Calculated properties

Pt<sub>3</sub>NbCa<sub>2</sub>Ge<sub>4</sub> (space group C222, #21), point defect Si<sub>Ge</sub> (site 3 of 3), 1 in 12 by PET-OMat-S (machine-learned potential) -> substitution energy E<sub>sub</sub> -0.27 eV
wurtz-stannite CZSiS, point defect I<sub>S</sub> (site 2 of 3), 1 in 16 by BLYP (remark: doubtful: it includes the strain energy of another functional's geometry) -> substitution energy E<sub>sub</sub> 2.68 eV
KLaTi2O6 (space group P4/mmm), Hf substituting for Ti, 1 in 8 by PET-OMat-S+D3(BJ) (machine-learned potential) -> substitution energy E<sub>sub</sub> -1.11 eV
Sn<sub>3</sub>Al<sub>2</sub>Zn<sub>3</sub>N<sub>8</sub> (space group P-4, #81), point defect Sc<sub>Al</sub> (site 2 of 2), 1 in 4 by HSE06 hybrid DFT (remark: doubtful: it includes the strain energy of another functional's geometry) -> substitution energy E<sub>sub</sub> -0.51 eV
TiS2 (space group I41/amd), I substituting for S, 1 in 16 by vdW-DF2 -> substitution energy E<sub>sub</sub> 0.28 eV
D019 Co<sub>3</sub>Mo, point defect Mn<sub>Mo</sub>, 1 in 6 by SevenNet-0 (machine-learned potential) -> substitution energy E<sub>sub</sub> 0.31 eV
Mo<sub>3</sub>Ta<sub>3</sub>CN<sub>3</sub> (space group P4mm, #99), point defect W<sub>Mo</sub> (next to 2 N), 1 in 12 by MACE-MPA-0 (machine-learned potential) -> substitution energy E<sub>sub</sub> 0.22 eV
HfNb2C2 (space group C2/m), Y substituting for Hf, 1 in 7 by DFT-LDA (remark: doubtful: it includes the strain energy of another functional's geometry) -> substitution energy E<sub>sub</sub> 1.11 eV
orthorhombic copper germanium selenide (space group Imm2, #44), point defect Pt<sub>Ge</sub>, 1 in 5 by BEEF-vdW (remark: doubtful: it includes the strain energy of another functional's geometry) -> substitution energy E<sub>sub</sub> 0.79 eV
VTiCl<sub>6</sub> (space group C2/m, #12), point defect Cd<sub>V</sub>, 1 in 4 by rVV10 -> substitution energy E<sub>sub</sub> 1.11 eV
AlAg (space group Fmm2, #42), point defect Au<sub>Ag</sub> (site 2 of 4), 1 in 12 by DFT (PBEsol) (remark: doubtful: it relaxed to a cell whose proportions differ from the given one's by over 8%) -> substitution energy E<sub>sub</sub> -0.62 eV
Hg2Zn5Se7 (space group Imm2), Al substituting for Hg, 1 in 4 by r2SCAN+D3(BJ) (remark: doubtful: it includes the strain energy of another functional's geometry) -> substitution energy E<sub>sub</sub> -0.37 eV
Au<sub>4</sub>Sc<sub>2</sub>MgSr (space group R-3m, #166), point defect Hf<sub>Sc</sub>, 1 in 8 by HSE06 hybrid DFT -> substitution energy E<sub>sub</sub> 0.83 eV
Al<sub>2</sub>CuLiSe<sub>4</sub> (space group I-4, #82), point defect Pb<sub>Li</sub>, 1 in 8 by DFT-LDA (remark: doubtful: it includes the strain energy of another functional's geometry) -> substitution energy E<sub>sub</sub> 4.04 eV
Ru<sub>2</sub>La<sub>2</sub>CGe<sub>2</sub> (space group C2/m, #12), point defect B<sub>C</sub>, 1 in 4 by r2SCAN meta-GGA -> substitution energy E<sub>sub</sub> -0.13 eV
tungstenite (tungsten disulphide) (space group P6<sub>3</sub>/mmc, #194), point defect Er<sub>W</sub>, 1 in 8 by rVV10 -> substitution energy E<sub>sub</sub> 0.99 eV
RhGe<sub>4</sub> (space group P3<sub>1</sub>21, #152), point defect Pb<sub>Ge</sub> (site 1 of 3), 1 in 24 by HSE06 hybrid DFT -> substitution energy E<sub>sub</sub> 0.88 eV
high-pressure clinoenstatite (MgSiO3) (space group C2/c), C substituting for O (4-fold site), 1 in 24 by DFT-LDA (remark: doubtful: it includes the strain energy of another functional's geometry) -> substitution energy E<sub>sub</sub> 10.29 eV
NiPt<sub>2</sub>HfSi<sub>4</sub> (space group Pm, #6), point defect Al<sub>Si</sub> (next to 2 Ni), 1 in 16 by r2SCAN meta-GGA -> substitution energy E<sub>sub</sub> -0.38 eV
LaPd4ZnAl2 (space group R-3m), Cd substituting for Zn, 1 in 4 by MACE-MPA-0 (machine-learned potential) -> substitution energy E<sub>sub</sub> 0.82 eV
Al<sub>3</sub>In<sub>2</sub>As<sub>2</sub>Sb<sub>3</sub> (space group Cm, #8), point defect Sn<sub>As</sub> (next to 1 Al and 3 In), 1 in 6 by PET-OMat-S+D3(BJ) (machine-learned potential) -> substitution energy E<sub>sub</sub> 1.27 eV
stannite SnCdCu<sub>2</sub>Te<sub>4</sub>, point defect P<sub>Cd</sub>, 1 in 4 by r2SCAN meta-GGA -> substitution energy E<sub>sub</sub> 2.83 eV
RhPdIn2 (space group P4/mmm), Cd substituting for In, 1 in 16 by LAK (remark: doubtful: it includes the strain energy of another functional's geometry) -> substitution energy E<sub>sub</sub> 0.09 eV
copper(I) tetracyanoborate (space group P-43m, #215), point defect Ta<sub>Cu</sub>, 1 in 4 by HSE06 hybrid DFT -> substitution energy E<sub>sub</sub> 2.25 eV